According to RPBE-D3(0) on r2SCAN+rVV10 geometries, one H2 molecule on free-standing monolayer h-BN with a ten-atom hole (two fused rings) whose 8 rim atoms each carry one H (the relaxed defect's two sides differ, and one is called the upper) (remark: r2SCAN+rVV10 missed its lab check on the few such cases measured; partly strain, at r2SCAN+rVV10's lattice constant) has a barrier to pass through the sheet from its physisorption well on the upper side of 0.042 eV.